reaction SiH3CH3* → CH3* + SiH3* on Si-terminated IrSi(011) (axes b < a < c) precovered with 2.5 CH2CHCH2 per nm², 1.57 nm² cell / harmonic transition-state theory on optB88-vdW//rev-vdW-DF2 (remark: the same calculation in rev-vdW-DF2 missed its lab check on clean surfaces' barriers) / decadic logarithm of the forward rate coefficient in s⁻¹ at 200 °C: -9.6 / decadic logarithm of the forward rate coefficient in s⁻¹ at 300 °C: -5.9 / decadic logarithm of the forward rate coefficient in s⁻¹ at 400 °C: -3.3 / log10 of the reactive sticking probability at 300 °C, assuming no blocking by the layer: -17.9